We ran r2SCAN+SOC on a neutral Hf vacancy (site 1 of 2) in Hf4NbC5 (C2/m) (30-atom cell) and found that its electronic DOS in a window of about ±0.4 eV centered on the Fermi energy is 0.313 states/eV per atom.
When Cu2RhTi2Al (I4/mmm) is calculated with PBEsol, the electronic DOS in a window of about ±0.4 eV centered on the Fermi energy is 0.819 states/eV per atom.
We ran PBEsol on a substitutional Pt impurity at the Au site (Pt$_{\mathrm{Au}}$) in Sr$_{2}$Au$_{2}$Bi (P4/mbm, #127) (1-in-12 replacement) and found that its electronic DOS in a window of about ±0.4 eV centered on the Fermi energy is 0.516 states/eV per atom.
When a substitutional Pt impurity at the Pd site (Pt$_{\mathrm{Pd}}$) in PdAuAgIn (I-4m2, #119) (1-in-8 replacement) is calculated with r2SCAN, the electronic DOS in a window of about ±0.4 eV centered on the Fermi energy is 0.340 states/eV per atom.
We ran r2SCAN on a substitutional S impurity at the C site (S$_{\mathrm{C}}$) in B1 tantalum carbide (1-in-27 replacement) and found that its electronic DOS in a window of about ±0.4 eV centered on the Fermi energy is 0.314 states/eV per atom.
When a substitutional Zn impurity at the Ga site (Zn$_{\mathrm{Ga}}$) in LaCo$_{3}$Ga$_{2}$ (P6/mmm, #191) (1-in-12 replacement) is calculated with PBEsol, the electronic DOS in a window of about ±0.4 eV centered on the Fermi energy is 1.093 states/eV per atom, the DOS spin polarization near E$_{F}$ is -20.38 %, the total spin magnetic moment of the cell is 3.277 μB and the highest spin magnetic moment among all atomic sites is 0.535 μB.
When Ta4Ir4Al7Pb (C2/m) (far pair) is calculated with LDA, the electronic DOS in a window of about ±0.4 eV centered on the Fermi energy is 0.383 states/eV per atom.
When Sc$_{2}$Si$_{3}$ (Fdd2, #43) is calculated with TM, the electronic DOS in a window of about ±0.4 eV centered on the Fermi energy is 0.385 states/eV per atom.
When a neutral Zr monovacancy (V$_{\mathrm{Zr}}$) in ZrPd$_{4}$Zn$_{5}$ (P4/mmm, #123) (supercell size: 40 atoms) is calculated with TM, the electronic DOS in a window of about ±0.4 eV centered on the Fermi energy is 0.463 states/eV per atom.
When a neutral Cu monovacancy (V$_{\mathrm{Cu}}$) (site 5 of 5) in LaCu$_{10}$In (Pmmm, #47) (supercell size: 24 atoms) is calculated with HSE06, the electronic DOS in a window of about ±0.4 eV centered on the Fermi energy is 0.325 states/eV per atom.
When zirconium dodecaboride (Fm-3m, #225) is calculated with r2SCAN, the electronic DOS in a window of about ±0.4 eV centered on the Fermi energy is 0.096 states/eV per atom.
We ran SCAN on a neutral Se monovacancy (V$_{\mathrm{Se}}$) (site 1 of 2) in NbW$_{3}$S$_{4}$Se$_{4}$ (P-6m2, #187) (supercell size: 36 atoms) and found that its electronic DOS in a window of about ±0.4 eV centered on the Fermi energy is 0.255 states/eV per atom.